Computed values

Calculations on orthorhombic Gd2Co3Ga9 (Cmcm, no. 63) with r2SCAN meta-GGA yield a distance between the nearest cobalt and gallium atoms of 2.49 Å and a distance between the nearest gadolinium and gallium atoms of 2.96 Å.

Calculations on C3H6N4O3 (C2/c) with r²SCAN+rVV10 shifted to the HSE06 gap yield a direct optical absorption onset E_onset at 1 μm⁻¹ of 5.89 eV, a theoretical absorption onset energy minus bandgap of 0.02 eV, a direct optical absorption onset E_onset at 10 μm⁻¹ of 6.20 eV, a direct contribution to the absorption coefficient at 589 nm of 0.00 per μm and an ideal solar conversion efficiency of a 0.5 micron thick PV cell without phonon-assisted absorption of 0.0 %.

Calculations on RaSeF (C2/m) with r²SCAN + spin-orbit coupling yield a spin splitting ΔEVB of 0.00 meV, a valence-band linear Rashba/Dresselhaus spin-splitting coefficient of 0.00 eV Å, an energy separation of the spin-split conduction bands of 0.00 meV and a spin-splitting coefficient α for conduction electrons of 0.00 eV Å.

Calculations on monoclinic Sr3Pa2PuAs6 (C2/m, no. 12) with r²SCAN+rVV10 yield a distance between the nearest protactinium and arsenic atoms of 2.88 Å, a distance between the nearest plutonium and arsenic atoms of 2.97 Å and a distance between the nearest strontium and arsenic atoms of 3.10 Å.

With r2SCAN meta-GGA, we obtain for tetragonal Sn3O4 (P42/mbc, no. 135) a formation enthalpy of -1.56 eV/atom.

Calculations on monoclinic Zr3Pd2Al4 (C2/m, no. 12) with r2SCAN meta-GGA yield a distance between the nearest palladium and aluminum atoms of 2.51 Å, a distance between the nearest zirconium and palladium atoms of 2.84 Å and a distance between the nearest zirconium and aluminum atoms of 2.89 Å.

Calculations on tetragonal Mg2Rh2P (P4/mbm, no. 127) with r2SCAN meta-GGA yield an interband part of Im ε(ω) at a photon energy of 3 eV of 15 and an interband part of Im ε(ω) at a photon energy of 5 eV of 6.8.

Calculations on Ce3Ni2Sn7 (Cmmm) with r2SCAN meta-GGA yield an average partial charge on cerium by Bader partitioning of 1.38 e, an average partial charge on nickel by Bader partitioning of -0.58 e and an average partial charge on tin by Bader partitioning of -0.42 e.